{"compound": "ordered CaGa₁.₅Al₀.₅", "space_group": "Fmmm, no. 69", "method": "r²SCAN", "wavelength of the dip in R(λ) [nm]": 480, "R at the reflectance dip [%]": 34}
{"compound": "Ba2Ag4AuZn3", "space_group": "P-4m2", "method": "r²SCAN", "wavelength of the dip in R(λ) [nm]": 690, "R at the reflectance dip [%]": 63}